Calculated properties

Compound, Symmetry, Case, Functional, Remark, Result
monoclinic (P21/c) ZrO2 with Y on 6.25% of the cation sites and Nb on 6.25% of the cation sites, -, "clamped to the polar phase's (001) plane at +2% biaxial strain, in its own lowest orientation, one quasi-random Zr28Y2Nb2O64 cell", PBEsol, not checked against measurements, energy relative to the polar Pca21 film -75.7 meV per formula unit
subsurface O_i beneath Al/Ru-terminated RuAl(110), -, "the most weakly bound atom of an adsorbed layer of 10.5 O atoms/nm² (8 per cell), with the others left on the surface, most stable site 2.15 to 4.3 Å deep", rev-vdW-DF2, -, height of O above the clean surface's top atoms -4.09 Å; distance from O to the nearest Al 1.81 Å; distance from O to the nearest Ru 2.17 Å; distance from O to the nearest other O of the layer 5.53 Å; Bader charge of O -1.40 e
m-ZrO₂, -, "vanadium on the Zr site, charge 0, spin 1/2, about C1 symmetry, nucleus: O with 3 Zr at 2.07 to 2.17 Å, 2.69 Å from the atom with the most spin", PBEsol on HSE06 geometries, -, isotropic ¹⁷O hyperfine coupling a -5.49 MHz; axial ¹⁷O hyperfine coupling b (A∥ = a + 2b) -1.22 MHz; quadrupole coupling eQVzz/h of ¹⁷O 1.41 MHz; net spin on the atom (in its Voronoi cell) 0.007 electrons
Al₂O₃, R-3c, "cleavage through a sheet of Si on Al sites in the (01-12) plane, corundum-type structure, 2.05 Si per nm² or 1 per 2 primitive cells of the plane, neutral cell, cut between atomic planes 1.35 Å apart, with O outermost on both sides", PBEsol on rescaled r2SCAN geometries, not checked against measurements; may depend on the slab's thickness, "change in the relaxed work of separation per Si atom (its segregation energy from the crystal to the new surface, negative if it embrittles) -2.53 eV; relative change in the relaxed work of separation (from the pure crystal's) -22.4 %; relaxed work of separation (both faces together) 2.85 J/m²"
ordered Mg₀.₅Zn₀.₅Se, P-4m2, "Rh on the Mg site, an ordered alloy, in the growth that favours it most, with chemical potentials relative to the elements of -0.05 eV for Rh and -2.11 eV for Mg", r2SCAN+rVV10 with HSE06 band edges, the defect may not keep this charge in a larger cell; an unsure finite-size correction; not checked against measurements, formation energy with Fermi level at valence band top (charge +3) 0.93 eV
Ge3≡Ge• dangling bond near the Al₂O₃/Ge(001) interface, -, "0.7 Å into the Ge from interface 1, the upper (001) face of Ge against Al2O3, total charge 0, reaction: Ge-H → bare Ge + H on a nearby anion", HISS, one path at one site in one model; not checked against measurements, forward barrier 0.13 eV; reverse barrier 1.37 eV; reaction energy (final less initial state) -1.24 eV
pristine Al(111), -, "ordered monolayer of the phosphonic acid C6H2F5O3P (R-PO(OH)2 → RPO3H* + ½ H2, R = pentafluorophenyl), 2.9 molecules per nm², 1 per cell", rev-vdW-DF2, -, mean number of bonds to the surface 2 per molecule; mean bond length from the molecule's O to the surface's Al 1.94 Å
ferroelectric SrBi₂Ta₂O₉, -, C on the Sr site, DD-RSH-CAM, -, "distance from the C atom to its nearest neighbour, O (charge +2) 1.25 Å; displacement of the C atom from the lattice site (charge +2) 1.68 Å; distance from the C atom to its nearest neighbour, O (charge 0) 1.14 Å; displacement of the C atom from the lattice site (charge 0) 0.71 Å"
H⁺ release from aqueous [Cr(C₃H₂O₄)(H₂O)₄]⁺ to form dissolved [Cr(C₃H₂O₄)(OH)(H₂O)₃], -, "ligand, in any protonation state: malonate", r2SCAN-D4/SMD//B3LYP-D4 with 12 explicit outer waters, the same calculation in ωB97M-V/SMD missed its lab check; the method's mean absolute error on like measurements is 2.6 log units, pKa at 25 °C 5.7
Al₃Ti, I4/mmm, "free-standing 0.43 nm diameter [001] nanowire, D022 structure, 8 atoms per repeat, as Al6Ti2", PBEsol on rescaled r2SCAN geometries, this method missed its lab check on elements' work functions; partly reconstructed from the ideal cut, work function 3.69 eV
the product complex of the gas-phase ligand exchange MoO2(acac)2 + SiH2Cl2 → MoO2(acac)Cl + SiH2ClOC(CH3)(CHC(CH3)(O)), -, singlet; acac: acetylacetonate, ωB97X-D3(BJ), -, entropy at 298 K and 1 bar relative to the separated reactants -184.3 J/(mol K); total Hirshfeld charge on the first reactant's atoms 0.31 e
elementary step Co(CH₂CHCH₂)(CO)₃* + O* → Co(CH₂CHCH₂)(CO)₂* + CO₂* on Co(0001), -, -, r2SCAN+rVV10//rev-vdW-DF2, this method puts whole depositions too far uphill; a ligand is bound by another atom than usual; its magnetic state may differ from rev-vdW-DF2's, reaction energy (each species adsorbed separately) 0.71 eV
gaseous ZnCl(dmp), -, name: chloro(3-dimethylaminopropyl)zinc, binary-encounter-Bethe (BEB) theory on G0W0 levels//ωB97X-D3(BJ), this method missed its lab check, peak total electron-impact ionization cross section 22.5 Å²
perovskite CaTiO3 with 1 Zn for Ti and 2 La for Ca in 8 formula units, -, "lowest arrangement found, stress-free, space group P1, pseudocubic axes a ≤ b ≤ c", PBEsol, the same calculation in PBEsol on the r2SCAN+rVV10 structure missed its lab check, optical permittivity along a 5.96; optical permittivity along b 5.87; optical permittivity along c 5.84
H-Si(111) with one Si-H bond on each topmost Si atom, -, "one impact of a neutral 50 eV Ar atom, incident along the normal, aimed at a point 0.1 Å from the highest Si atom, on a line that passes 0.10 Å from H 1.5 Å above the top and 0.10 Å from Si at the top, slab at 0 K", PBEsol on r2SCAN geometries, "not checked against measurements; the slab is thin for this impact; one trajectory, not a mean", "lasting energy change (of the relaxed slab and whatever left it, at rest, over the untouched slab and the free projectile) 8.74 eV"
thermal atomic layer deposition of Cu on Cu(111) using [CuI]3 and SiH(CH₃)₃, -, "doses: 10 Pa for 2 s then 100 Pa for 10 s, with 5 s purges", a mean-field microkinetic model on r2SCAN+rVV10//rev-vdW-DF2 (worse than guessing on published processes), "this model missed its lab check; growth may be false or begin too cold, as the functionals may put it too far downhill; self-limited growth, with solid C favoured", net Cu growth per cycle (300 °C) 0.38 atoms/nm²